DFT results

Ba2SnO4 in Pbam, No. 55 (keeping the Ba2PtO4 lattice) was studied in HSE12 (remark: without LO-TO splitting), where its highest zone-center phonon frequency equals 620 cm⁻¹.
Ca2SnSe4 in Pbam, No. 55 was studied in SevenNet-0 (machine-learned potential), where its shear modulus (Hill average) equals 15.05 GPa, its Young's modulus (Hill average) equals 39.05 GPa, its highest zone-centre vibration of the computed cell equals 197.8 cm⁻¹, its Poisson's ratio (Hill average) equals 0.297, its longitudinal speed of sound in a polycrystal equals 3.394 km/s and its transverse speed of sound in a polycrystal equals 1.823 km/s.
SrPt4In in F-43m, No. 216 was studied in PBEsol, where its resistivity at 300 K equals 29.7 μΩ cm.
Zr2N in I41/amd (+4.5% biaxial strain in the (001) plane, other dimensions held) was studied in PET-OMat-S (machine-learned potential) (remark: without LO-TO splitting), where its highest zone-center phonon frequency equals 502 cm⁻¹.
GaB3N2P2 in Imm2 was studied in r2SCAN+D3(BJ), where its hole mass (harmonic mean over directions) equals 1.349 m_e.
BaLaCuO4 in I4mm, No. 107 (under biaxial strain of +3% in the (001) plane) was studied in r2SCAN, where its calculated band gap equals 0.00 eV.
Within PET-OMat-S (machine-learned potential), In2GaAl3As6 in P3m1, No. 156 is found to have a formation energy of -0.34 eV per atom.
YAg2Zn2 in I4/mmm, No. 139 was studied in r2SCAN+D3(BJ)-ATM+SOC, where its density of states within about 0.2 eV of the Fermi level equals 0.494 states/eV per atom.
Within r2SCAN, LuInO2F2 in Pc, No. 7 is found to have a static dielectric constant of 11.0.
Within HISS+SOC, Na3H2At in I4/mmm, No. 139 ((001) plane strained biaxially by +2%, remaining dimensions unchanged) is found to have a calculated smallest direct gap of 4.209 eV.
TiNbSe4 in P2/m, No. 10 (under biaxial strain of -1% in the (001) plane) was studied in r2SCAN+D3(BJ), where its volume equals 21.5 Å³ per atom.
Within PBEsol, La2Mn4Al3GaC2 in I4mm, No. 107 is found to have an energy of mixing from LaMn2Al2C and LaMn2Ga2C in the P4/mmm structure of -0.106 meV/atom, a Poisson's ratio (Hill average) of 0.205, a longitudinal speed of sound in a polycrystal of 6.607 km/s, a transverse speed of sound in a polycrystal of 4.023 km/s and an elastic Debye temperature of 540.9 K.
Within N12, Hg4ZnSeTe4 in R3m, No. 160 is found to have a lowest optical phonon at the zone centre (negative if imaginary) of 17.55 cm⁻¹.
Within PET-OMat-S (machine-learned potential), HfGeO4 in Pmmm (remark: without LO-TO splitting) is found to have a highest zone-center phonon frequency of 857 cm⁻¹.
Within LDA (VWN), A15 Mo3Sn in Pm-3n (-3% biaxial strain in the (001) plane) is found to have a density of states within about 0.2 eV of the Fermi level of 0.594 states/eV per atom.
Within PBEsol, In2Ga2AlAs5 in I-4m2, No. 119 (under biaxial strain of +0.8% in the (001) plane) is found to have an energy relative to the unstrained cell of 0.908 meV/atom and a mean in-plane stress, positive in tension of 0.727 GPa.
Sr3PdAs4 in Immm, No. 71 (under biaxial strain of +2.4% in the (001) plane) was studied in r2SCAN, where its volume equals 28.1 Å³ per atom.
AuGaSe2 in R-3m, No. 166 was studied in M06-SX, where its calculated smallest direct gap equals 1.440 eV.
In2AlN2Sb in P3m1, No. 156 was studied in PET-OMat-S (machine-learned potential), where its volume equals 19.4 Å³ per atom.
Hf2VPt in P4/mmm, No. 123 was studied in LDA, where its volume equals 16.8 Å³ per atom.
Ta5Mo in P2/m, No. 10 was studied in BEEF-vdW, where its density of states within about 0.4 eV of the Fermi level equals 1.162 states/eV per atom.
Within PET-OMat-S (machine-learned potential), SiGe3N4 in Pm is found to have a shear modulus (Hill average) of 74.17 GPa, a Young's modulus (Hill average) of 184.8 GPa, a highest zone-centre vibration of the computed cell of 888.5 cm⁻¹, an energy of mixing from SiN and GeN in the Pnnm structure of 5.048 meV/atom, a Poisson's ratio (Hill average) of 0.246 and a longitudinal speed of sound in a polycrystal of 7.097 km/s.
Within HISS, CrRu2Zn in Fm-3m, No. 225 (pressure: 10 GPa) is found to have a volume of 12.3 Å³ per atom.
Within LDA, Ba3MgAg2 in P4/mmm, No. 123 is found to have a density of states within about 0.2 eV of the Fermi level of 1.029 states/eV per atom.